Calculated properties

Within r2SCAN meta-GGA, MoGaGe (Fdd2) is found to have a Mo 4d electron count per atom (filled states) of 5.5, an occupied Mo 4d band center relative to the Fermi level of -2.46 eV, a Ga 4s electron count per atom (filled states) of 1.0, an occupied Ga 4s band center relative to the Fermi level of -6.89 eV, a Ga 4p electron count per atom (filled states) of 2.1 and an occupied Ga 4p band center relative to the Fermi level of -4.39 eV.
Pd₂PtBi₄ (No. 12) was studied in r2SCAN+rVV10, where its Bi 6p electron count per atom (filled states) equals 3.1 and its occupied Bi 6p band center relative to the Fermi level equals -3.22 eV.
Na₆ZnTe₄ (No. 186) was studied in r2SCAN+rVV10, where its Zn 3d electron count per atom (filled states) equals 10, its barycentre of the filled part of the Zn 3d band referenced to the valence band edge E_v equals -6.53 eV, its Te 5s electron count per atom (filled states) equals 1.8, its barycentre of the filled part of the Te 5s band referenced to the valence band edge E_v equals -10.02 eV, its Te 5p electron count per atom (filled states) equals 5.3 and its barycentre of the filled part of the Te 5p band referenced to the valence band edge E_v equals -1.37 eV.
Hf₂NiSi₂ (No. 127) was studied in r2SCAN meta-GGA, where its Hf 5d electron count per atom (filled states) equals 3.3, its occupied Hf 5d band center relative to the Fermi level equals -3.02 eV, its Ni 3d electron count per atom (filled states) equals 8.8, its occupied Ni 3d band center relative to the Fermi level equals -2.45 eV, its Si 3p electron count per atom (filled states) equals 3.0 and its occupied Si 3p band center relative to the Fermi level equals -4.18 eV.
Within r2SCAN meta-GGA, ZrPt₂Zn (No. 225) is found to have a Zr 4d electron count per atom (filled states) of 3.1, an occupied Zr 4d band center relative to the Fermi level of -3.48 eV, a Pt 5d electron count per atom (filled states) of 9.0, an occupied Pt 5d band center relative to the Fermi level of -3.72 eV, a Zn 3d electron count per atom (filled states) of 10 and an occupied Zn 3d band center relative to the Fermi level of -7.50 eV.
La₆CoIn (No. 12) was studied in r2SCAN meta-GGA, where its La 5d electron count per atom (filled states) equals 2.3, its occupied La 5d band center relative to the Fermi level equals -1.19 eV, its La 4f electron count per atom (filled states) equals 0.1, its occupied La 4f band center relative to the Fermi level equals -1.06 eV, its Co 3d electron count per atom (filled states) equals 7.9 and its occupied Co 3d band center relative to the Fermi level equals -2.16 eV.
Within r2SCAN meta-GGA, BaCuTe₂O₇ (No. 40) is found to have a Ba 5p electron count per atom (filled states) of 5.9, a barycentre of the filled part of the Ba 5p band referenced to the valence band edge E_v of -10.81 eV, a Cu 3d electron count per atom (filled states) of 9.2, a barycentre of the filled part of the Cu 3d band referenced to the valence band edge E_v of -1.89 eV, a Te 5s electron count per atom (filled states) of 1.0 and a barycentre of the filled part of the Te 5s band referenced to the valence band edge E_v of -9.44 eV.
Fe₂CoPt₅ (No. 55) was studied in r2SCAN meta-GGA, where its Fe 3d electron count per atom (filled states) equals 6.4, its occupied Fe 3d band center relative to the Fermi level equals -3.98 eV, its Co 3d electron count per atom (filled states) equals 7.7, its occupied Co 3d band center relative to the Fermi level equals -2.54 eV, its Pt 5d electron count per atom (filled states) equals 9.0 and its occupied Pt 5d band center relative to the Fermi level equals -3.74 eV.